DFT results

Crystal & Case & Functional & Result \\
\hline
the product complex of the gas-phase abstraction MoOCl3 + SiCl3 → MoOCl2 + SiCl4 & triplet & ωB97X-D3(BJ) & scissile Mo–Cl bond distance 2.72 Å; Mayer bond order of the reaction's scissile Mo–Cl bond 0.30; r(Si–Cl) for the bond made in the reaction 2.07 Å; Si–Cl Mayer BO (bond made in the reaction) 1.04 \\
MoOCl3 + HCOOH → MoO(HCOO)Cl2 + HCl protolysis transition state in the gas phase & S = 1/2 pathway & ωB97X-D3(BJ) & d(Mo–Cl) of the breaking bond 2.60 Å; Mo–Cl Mayer BO (bond being broken) 0.47; d(H–O) of the breaking bond 1.59 Å; H–O Mayer BO (bond being broken) 0.12; r(Mo–O) for the bond being formed 2.07 Å; BO_Mayer(Mo–O) of the forming bond 0.75 \\